Relaxed structures from a DFT study of Zn on Ga's site at the P core of the Lomer edge dislocation in GaP (F-43m)

They can include metastable forms and reference structures, such as a clean host or a free molecule. Learned potentials proposed many of the starting structures, and made any amorphous part.

The defect in the dipole's cell (Ga279P280Zn, net moment 1 μB), relaxed in r2SCAN:
560
Lattice="19.1433 -19.3605 -1.9294 19.1434 19.3605 1.9258 0 0 15.4207" pbc="T T T"
Ga 19.171 -17.298 -0.002
P 17.37 -15.862 -0.001
P 21.187 -15.916 -0.003
Ga 19.662 -11.768 -0.003
Ga 23.501 -11.803 -0.003
Ga 15.911 -11.672 -0.002
Ga 12.147 -11.51 -0.002
P 25.495 -10.455 -0.004
P 21.598 -10.387 -0.003
P 10.208 -10.255 -0.001
P 14.078 -10.261 -0.002
P 17.821 -10.334 -0.003
Ga 8.287 -6.421 0.001
Ga 12.124 -6.419 -0.002
Ga 15.878 -6.306 -0.004
Ga 19.602 -6.221 -0.003
Ga 23.466 -6.202 -0.004
Ga 27.414 -6.112 0.006
Ga 31.289 -6.112 0.006
P 10.206 -5.172 0
P 6.46 -5.022 0.002
P 13.953 -5.02 -0.003
P 17.662 -4.839 -0.003
P 21.474 -4.826 -0.003
P 25.365 -4.769 -0.008
P 33.338 -4.769 -0.008
P 29.351 -4.659 -0.016
Ga 8.986 -1.201 0.001
Ga 11.422 -1.201 -0.001
Ga 5.319 -0.787 0.001
Ga 15.095 -0.788 -0.002
Ga 1.468 -0.711 0
Ga 18.948 -0.712 -0.002
Ga 22.831 -0.668 -0.004
Ga 35.872 -0.667 -0.006
Ga 26.765 -0.587 -0.026
Ga 31.938 -0.586 -0.027
P 18.786 -18.644 1.925
Ga 17.587 -14.505 1.926
Ga 21.4 -14.549 1.925
P 23.41 -13.202 1.924
P 19.545 -13.135 1.925
P 15.836 -12.994 1.926
Ga 10.207 -8.967 1.927
Ga 14.073 -8.97 1.925
Ga 17.828 -8.994 1.924
Ga 21.607 -8.996 1.924
Ga 25.491 -9.025 1.927
Ga 29.351 -9.031 1.927
P 8.271 -7.708 1.928
P 12.143 -7.707 1.926
P 15.946 -7.621 1.924
P 19.694 -7.59 1.925
P 23.535 -7.612 1.923
P 27.416 -7.57 1.925
Ga 10.202 -3.897 1.927
Ga 6.562 -3.713 1.93
Ga 13.848 -3.711 1.924
Ga 17.474 -3.483 1.925
Ga 21.294 -3.451 1.924
Ga 25.234 -3.374 1.918
Ga 33.469 -3.374 1.917
Ga 29.352 -3.264 1.903
P 8.454 -2.438 1.928
P 11.953 -2.44 1.927
P 4.911 -2.125 1.928
P 15.502 -2.125 1.926
P 19.288 -2.062 1.926
P 23.147 -2.031 1.924
P 35.555 -2.031 1.922
P 27.154 -1.928 1.916
P 31.549 -1.928 1.915
Ga 7.864 1.833 1.927
Ga 12.548 1.83 1.927
Ga 3.888 2.017 1.927
Ga 16.526 2.016 1.927
Ga 20.387 2.061 1.926
Ga 24.17 2.12 1.926
Ga 34.533 2.121 1.923
Ga 27.702 2.567 1.919
Ga 31.001 2.568 1.919
P 10.207 2.985 1.927
P 5.995 3.329 1.926
P 14.418 3.326 1.928
P 18.371 3.443 1.927
P 22.189 3.497 1.928
P 25.759 3.769 1.926
P 32.944 3.77 1.924
P 29.351 4.117 1.925
Ga 8.272 7.421 1.927
Ga 12.143 7.421 1.927
Ga 16.057 7.556 1.927
Ga 19.896 7.591 1.928
Ga 23.647 7.687 1.927
Ga 27.412 7.85 1.926
P 10.208 8.884 1.926
P 14.063 8.904 1.926
P 17.96 8.971 1.928
P 21.737 9.025 1.927
P 25.48 9.098 1.927
Ga 19.956 13.139 1.927
Ga 23.679 13.052 1.928
Ga 16.093 13.158 1.926
P 18.085 14.534 1.926
P 21.896 14.521 1.927
Ga 35.865 -0.67 3.85
Ga 26.788 -0.586 3.844
Ga 31.915 -0.586 3.843
P 34.044 0.789 3.85
Ga 19.168 -17.3 3.853
P 17.365 -15.865 3.853
P 21.184 -15.917 3.852
Ga 19.661 -11.768 3.852
Ga 23.498 -11.806 3.853
Ga 15.911 -11.672 3.853
Ga 12.147 -11.509 3.854
P 25.493 -10.46 3.853
P 21.597 -10.388 3.852
P 10.208 -10.255 3.855
P 14.078 -10.261 3.853
P 17.82 -10.334 3.852
Ga 8.287 -6.42 3.856
Ga 12.124 -6.419 3.853
Ga 15.878 -6.306 3.851
Ga 19.602 -6.221 3.852
Ga 23.46 -6.208 3.851
Ga 27.385 -6.131 3.851
Ga 31.318 -6.132 3.851
P 10.206 -5.171 3.855
P 6.459 -5.022 3.857
P 13.953 -5.02 3.852
P 17.663 -4.839 3.853
P 21.474 -4.826 3.852
P 25.36 -4.771 3.85
P 33.342 -4.771 3.85
P 29.351 -4.66 3.857
Ga 8.986 -1.199 3.856
Ga 11.421 -1.2 3.854
Ga 5.316 -0.787 3.855
Ga 15.097 -0.788 3.853
Ga 1.463 -0.712 3.855
Ga 18.952 -0.713 3.853
Ga 22.838 -0.671 3.851
P 7.426 0.511 3.854
P 12.988 0.507 3.855
P 3.517 0.67 3.854
P 16.898 0.669 3.854
P 20.773 0.716 3.854
P 24.659 0.788 3.852
P 28.231 1.291 3.851
P 30.472 1.292 3.851
Ga 10.207 4.456 3.855
Ga 6.156 4.716 3.854
Ga 14.257 4.713 3.855
Ga 18.158 4.81 3.855
Ga 21.972 4.853 3.855
Ga 25.66 5.089 3.853
Ga 33.042 5.09 3.851
Ga 29.352 5.362 3.852
P 8.249 5.97 3.854
P 12.165 5.969 3.854
P 16.148 6.156 3.855
P 20.013 6.223 3.856
P 23.722 6.365 3.854
P 27.419 6.571 3.854
P 31.283 6.571 3.852
Ga 14.067 10.335 3.857
Ga 17.951 10.363 3.855
Ga 21.729 10.365 3.855
Ga 25.485 10.389 3.855
P 16.023 11.748 3.853
P 23.611 11.738 3.855
P 12.143 11.79 3.855
P 19.864 11.769 3.855
Ga 18.265 15.91 3.852
Ga 22.083 15.878 3.854
P 20.27 17.299 3.853
P 18.786 -18.644 5.781
Ga 21.398 -14.551 5.78
Ga 17.587 -14.505 5.779
P 23.408 -13.205 5.779
P 19.545 -13.135 5.779
P 15.836 -12.995 5.78
Ga 10.207 -8.966 5.782
Ga 14.073 -8.97 5.78
Ga 17.828 -8.994 5.78
Ga 21.606 -8.998 5.78
Ga 25.489 -9.027 5.78
P 8.271 -7.708 5.783
P 12.144 -7.707 5.781
P 15.947 -7.621 5.779
P 19.694 -7.59 5.78
P 23.535 -7.613 5.78
P 27.418 -7.568 5.78
Ga 10.202 -3.896 5.782
Ga 6.562 -3.713 5.785
Ga 13.848 -3.711 5.779
Ga 17.475 -3.483 5.78
Ga 21.294 -3.452 5.781
Ga 25.232 -3.376 5.78
Ga 33.471 -3.376 5.78
Ga 29.352 -3.235 5.78
P 8.454 -2.438 5.782
P 11.954 -2.44 5.782
P 4.91 -2.125 5.783
P 15.503 -2.126 5.781
P 19.29 -2.063 5.781
P 23.149 -2.031 5.781
P 35.553 -2.031 5.78
P 27.155 -1.928 5.781
P 31.548 -1.928 5.78
Ga 7.863 1.832 5.782
Ga 12.549 1.829 5.782
Ga 3.886 2.016 5.782
Ga 16.528 2.015 5.782
Ga 20.39 2.059 5.782
Ga 24.176 2.115 5.782
Ga 34.527 2.116 5.779
Ga 27.702 2.569 5.78
Ga 31.001 2.569 5.78
P 10.207 2.983 5.782
P 5.994 3.328 5.781
P 14.42 3.325 5.783
P 18.374 3.442 5.782
P 22.193 3.494 5.782
P 25.759 3.769 5.781
P 32.943 3.77 5.779
P 29.351 4.118 5.78
Ga 8.271 7.417 5.782
Ga 12.144 7.416 5.783
Ga 16.06 7.552 5.783
Ga 19.897 7.591 5.783
Ga 23.647 7.688 5.782
Ga 27.412 7.851 5.781
P 10.208 8.879 5.782
P 14.066 8.899 5.783
P 17.961 8.971 5.783
P 21.738 9.025 5.783
P 25.48 9.098 5.782
Ga 19.956 13.138 5.782
Ga 23.678 13.053 5.783
Ga 16.1 13.152 5.781
P 18.084 14.534 5.781
P 21.895 14.521 5.782
Ga 19.171 -17.299 7.708
P 17.37 -15.862 7.706
P 21.186 -15.916 7.708
Ga 19.661 -11.768 7.707
Ga 23.498 -11.806 7.707
Ga 15.911 -11.672 7.708
Ga 12.147 -11.51 7.709
P 25.493 -10.461 7.707
P 21.597 -10.388 7.707
P 10.208 -10.255 7.71
P 14.078 -10.261 7.708
P 17.82 -10.334 7.707
Ga 8.287 -6.42 7.711
Ga 12.124 -6.418 7.709
Ga 15.878 -6.306 7.707
Ga 19.602 -6.222 7.708
Ga 23.46 -6.208 7.709
Ga 27.385 -6.131 7.709
Ga 31.318 -6.132 7.71
P 10.206 -5.171 7.71
P 6.459 -5.022 7.712
P 13.953 -5.02 7.707
P 17.663 -4.839 7.708
P 21.474 -4.826 7.709
P 25.36 -4.771 7.71
P 33.342 -4.771 7.71
P 29.351 -4.66 7.704
Ga 8.986 -1.199 7.71
Ga 11.421 -1.2 7.708
Ga 5.317 -0.788 7.711
Ga 15.098 -0.788 7.709
Ga 1.463 -0.712 7.711
Ga 18.952 -0.713 7.709
Ga 22.838 -0.671 7.711
Ga 35.865 -0.67 7.709
Ga 26.788 -0.586 7.718
Ga 31.915 -0.586 7.717
P 7.426 0.511 7.709
P 12.988 0.507 7.71
P 3.517 0.67 7.71
P 16.898 0.669 7.71
P 20.773 0.716 7.71
P 24.659 0.788 7.711
P 34.044 0.789 7.708
P 28.231 1.291 7.709
P 30.472 1.292 7.709
Ga 10.207 4.454 7.709
Ga 6.156 4.714 7.709
Ga 14.258 4.712 7.71
Ga 18.159 4.808 7.71
Ga 21.972 4.853 7.709
Ga 25.66 5.089 7.709
Ga 33.042 5.09 7.708
Ga 29.352 5.362 7.709
P 8.249 5.967 7.709
P 12.166 5.967 7.71
P 16.149 6.153 7.71
P 20.014 6.223 7.71
P 23.722 6.365 7.709
P 27.419 6.571 7.708
P 31.283 6.571 7.707
Ga 10.208 10.326 7.71
Ga 14.07 10.333 7.71
Ga 17.952 10.361 7.71
Ga 21.729 10.365 7.71
Ga 25.485 10.389 7.71
P 16.024 11.747 7.71
P 23.611 11.738 7.71
P 12.141 11.793 7.71
P 19.864 11.769 7.71
Ga 18.264 15.909 7.709
Ga 22.083 15.878 7.71
P 20.268 17.298 7.708
P 18.791 -18.642 9.636
Ga 17.588 -14.505 9.635
Ga 21.4 -14.549 9.635
P 23.41 -13.202 9.635
P 19.546 -13.135 9.635
P 15.837 -12.995 9.636
Ga 10.207 -8.967 9.637
Ga 14.073 -8.97 9.635
Ga 17.828 -8.994 9.635
Ga 21.607 -8.997 9.635
Ga 25.491 -9.025 9.633
Ga 29.351 -9.031 9.633
P 8.271 -7.708 9.638
P 12.143 -7.707 9.636
P 15.946 -7.621 9.635
P 19.694 -7.59 9.635
P 23.535 -7.612 9.637
P 27.415 -7.57 9.635
Ga 10.201 -3.897 9.637
Ga 6.562 -3.713 9.64
Ga 13.848 -3.711 9.634
Ga 17.474 -3.483 9.636
Ga 21.294 -3.451 9.638
Ga 25.234 -3.374 9.643
Ga 33.469 -3.374 9.643
P 8.454 -2.438 9.637
P 11.953 -2.44 9.636
P 4.911 -2.125 9.638
P 15.503 -2.125 9.637
P 19.288 -2.062 9.637
P 23.147 -2.031 9.638
P 35.555 -2.031 9.637
P 27.154 -1.929 9.646
P 31.549 -1.928 9.645
Ga 7.864 1.833 9.637
Ga 12.548 1.83 9.637
Ga 3.887 2.017 9.637
Ga 16.527 2.015 9.637
Ga 20.388 2.061 9.637
Ga 24.17 2.12 9.638
Ga 34.533 2.121 9.635
Ga 27.702 2.567 9.642
Ga 31.001 2.568 9.642
P 10.207 2.984 9.637
P 5.995 3.328 9.637
P 14.419 3.325 9.639
P 18.372 3.443 9.638
P 22.189 3.497 9.636
P 25.759 3.769 9.636
P 32.944 3.77 9.635
P 29.351 4.117 9.636
Ga 8.271 7.417 9.636
Ga 12.144 7.416 9.637
Ga 16.06 7.552 9.637
Ga 19.897 7.59 9.638
Ga 23.647 7.687 9.637
Ga 27.412 7.85 9.636
P 10.208 8.879 9.637
P 14.066 8.899 9.637
P 17.961 8.97 9.638
P 21.738 9.025 9.638
P 25.48 9.098 9.637
Ga 19.956 13.138 9.638
Ga 23.678 13.053 9.638
Ga 16.1 13.152 9.639
P 18.084 14.534 9.638
P 21.895 14.521 9.637
Ga 29.352 -3.264 9.657
Ga 19.173 -17.298 11.563
P 17.371 -15.861 11.563
P 21.188 -15.915 11.563
Ga 19.662 -11.768 11.563
Ga 23.501 -11.803 11.563
Ga 15.912 -11.672 11.563
Ga 12.147 -11.51 11.564
P 25.495 -10.455 11.564
P 21.598 -10.387 11.563
P 10.208 -10.256 11.565
P 14.078 -10.261 11.563
P 17.821 -10.334 11.563
Ga 8.288 -6.42 11.566
Ga 12.124 -6.419 11.564
Ga 15.878 -6.306 11.562
Ga 19.602 -6.221 11.563
Ga 23.466 -6.202 11.564
Ga 27.414 -6.112 11.554
Ga 31.289 -6.112 11.554
P 10.206 -5.172 11.565
P 6.46 -5.022 11.567
P 13.953 -5.02 11.562
P 17.662 -4.839 11.563
P 21.474 -4.826 11.564
P 25.365 -4.769 11.569
P 33.338 -4.769 11.569
P 29.351 -4.659 11.577
Ga 8.986 -1.201 11.565
Ga 11.422 -1.202 11.563
Ga 5.319 -0.787 11.566
Ga 15.095 -0.788 11.564
Ga 1.468 -0.711 11.566
Ga 18.948 -0.712 11.564
Ga 22.831 -0.668 11.567
Ga 35.872 -0.667 11.565
Ga 26.765 -0.587 11.588
Ga 31.938 -0.586 11.587
P 7.427 0.511 11.565
P 12.987 0.507 11.566
P 3.52 0.671 11.565
P 16.895 0.67 11.565
P 20.767 0.717 11.564
P 24.647 0.796 11.562
P 34.056 0.797 11.559
P 28.23 1.284 11.564
P 30.473 1.285 11.564
Ga 10.207 4.456 11.565
Ga 6.157 4.716 11.564
Ga 14.256 4.714 11.566
Ga 18.157 4.81 11.565
Ga 21.971 4.854 11.565
Ga 25.66 5.088 11.565
Ga 33.043 5.089 11.563
Ga 29.352 5.362 11.564
P 8.249 5.97 11.565
P 12.165 5.969 11.566
P 16.147 6.156 11.566
P 20.012 6.224 11.565
P 23.722 6.365 11.565
P 27.419 6.57 11.564
P 31.284 6.571 11.562
Ga 14.067 10.335 11.563
Ga 17.951 10.362 11.566
Ga 21.729 10.365 11.565
Ga 25.485 10.389 11.565
P 16.024 11.748 11.567
P 23.611 11.737 11.565
P 12.143 11.79 11.565
P 19.864 11.769 11.565
Ga 18.265 15.91 11.566
Ga 22.083 15.878 11.565
P 20.27 17.299 11.564
P 18.792 -18.642 13.491
Ga 17.588 -14.505 13.491
Ga 21.401 -14.549 13.49
P 23.411 -13.202 13.49
P 19.546 -13.135 13.49
P 15.837 -12.994 13.491
Ga 10.208 -8.967 13.492
Ga 14.073 -8.97 13.491
Ga 17.829 -8.994 13.49
Ga 21.609 -8.995 13.49
Ga 25.499 -9.015 13.49
Ga 29.351 -9.022 13.491
P 8.271 -7.708 13.493
P 12.144 -7.707 13.491
P 15.947 -7.621 13.49
P 19.694 -7.59 13.49
P 23.537 -7.611 13.49
P 27.422 -7.556 13.491
Ga 10.201 -3.898 13.492
Ga 6.563 -3.714 13.495
Ga 13.847 -3.711 13.489
Ga 17.471 -3.483 13.491
Ga 21.286 -3.449 13.491
Ga 25.236 -3.348 13.491
Ga 33.467 -3.348 13.49
Zn 29.352 -3.218 13.49
P 8.455 -2.438 13.493
P 11.952 -2.44 13.492
P 4.914 -2.124 13.493
P 15.5 -2.125 13.492
P 19.282 -2.062 13.492
P 23.135 -2.031 13.491
P 35.567 -2.03 13.49
P 27.14 -1.922 13.491
P 31.563 -1.922 13.49
Ga 7.865 1.833 13.492
Ga 12.547 1.83 13.493
Ga 3.889 2.018 13.493
Ga 16.526 2.016 13.493
Ga 20.386 2.062 13.492
Ga 24.169 2.12 13.492
Ga 34.535 2.122 13.489
Ga 27.703 2.566 13.491
Ga 31 2.566 13.491
P 10.207 2.985 13.493
P 5.996 3.329 13.492
P 14.418 3.326 13.494
P 18.37 3.444 13.493
P 22.188 3.498 13.492
P 25.759 3.768 13.491
P 32.943 3.769 13.49
P 29.351 4.117 13.491
Ga 8.273 7.421 13.492
Ga 12.143 7.421 13.493
Ga 16.057 7.556 13.494
Ga 19.896 7.591 13.493
Ga 23.647 7.687 13.492
Ga 27.412 7.85 13.491
P 10.208 8.884 13.493
P 14.063 8.905 13.494
P 17.96 8.971 13.494
P 21.737 9.025 13.493
P 25.48 9.098 13.492
Ga 19.956 13.139 13.493
Ga 23.679 13.052 13.493
Ga 16.093 13.158 13.494
P 18.085 14.534 13.493
P 21.896 14.521 13.492
P 7.428 0.511 15.42
P 12.986 0.507 15.421
P 3.52 0.671 15.42
P 16.895 0.67 15.42
P 20.767 0.718 15.42
P 24.647 0.796 15.422
P 34.056 0.797 15.42
P 28.23 1.284 15.417
P 30.473 1.284 15.417
Ga 10.207 4.457 15.42
Ga 6.158 4.717 15.42
Ga 14.256 4.714 15.421
Ga 18.157 4.81 15.421
Ga 21.971 4.854 15.42
Ga 25.66 5.088 15.418
Ga 33.043 5.089 15.417
Ga 29.352 5.362 15.418
P 8.25 5.971 15.42
P 12.165 5.97 15.42
P 16.147 6.156 15.421
P 20.012 6.224 15.421
P 23.722 6.365 15.42
P 27.418 6.57 15.419
P 31.284 6.571 15.418
Ga 14.06 10.345 15.42
Ga 17.949 10.364 15.421
Ga 21.728 10.365 15.421
Ga 25.485 10.389 15.42
P 16.022 11.749 15.42
P 23.611 11.737 15.421
P 12.137 11.805 15.42
P 19.863 11.769 15.42
Ga 18.272 15.912 15.42
Ga 22.087 15.878 15.42
P 20.276 17.299 15.419
